## O-deficient, Ba-doped monoclinic Hf₀.₅Zr₀.₅O₂ (P21/c), 3.12% of cation sites holding Ba and 1.56% of O sites empty for charge neutrality, clamped to the polar phase's (111) plane at +3% biaxial strain, in its own lowest orientation, one quasi-random Zr16Hf15BaO63 cell
DFT (LDA) results
remark: not checked against measurements
shortest edge of the pseudocubic cell: 4.941 Å
middle edge of the pseudocubic cell: 5.109 Å
longest edge of the pseudocubic cell: 5.311 Å

## Pbcn HfO₂, clamped to the polar phase's (001) plane at +1% biaxial strain, in its own lowest orientation
DFT (r2SCAN) results
remark: not checked against measurements
shortest edge of the pseudocubic cell: 5.080 Å
middle edge of the pseudocubic cell: 5.299 Å
longest edge of the pseudocubic cell: 5.590 Å

## monoclinic (P21/c) Hf0.5Zr0.5O2 with Y on 6.25% of the cation sites and compensating vacancies on 1.56% of the O sites, clamped to the polar phase's (001) plane at +3% biaxial strain, in its own lowest orientation, one quasi-random Hf15Zr15Y2O63 cell
r²SCAN+rVV10 results
remark: not checked against measurements
shortest edge of the pseudocubic cell: 5.123 Å
middle edge of the pseudocubic cell: 5.207 Å
longest edge of the pseudocubic cell: 5.420 Å

## monoclinic HfO₂ (P21/c) alloyed with Gd and Ta at 3.12% and 3.12% of the metal sites, respectively, stress-free, one quasi-random Hf30GdTaO64 cell
DFT-PBEsol results
remark: not checked against measurements
shortest edge of the pseudocubic cell: 5.104 Å
middle edge of the pseudocubic cell: 5.185 Å
longest edge of the pseudocubic cell: 5.275 Å